Simulation summary

formula; symmetry; system; functional; remark; result
KBiTi2O6; Amm2; in the unit cell of KBiHf2O6; PBE; doubtful; electron effective mass m* 1.02 mₑ
CaSO4; F-43m; pressurized to 2 GPa; PBEsol+D3; doubtful; harmonic mean of the directional hole effective masses 3.665 mₑ
KMgYN2; P-4m2; at 3 GPa; LDA; -; electron effective mass m* 0.33 mₑ
CdS; -; sheet; PBEsol; doubtful; average nearest-neighbor distance 2.654 Å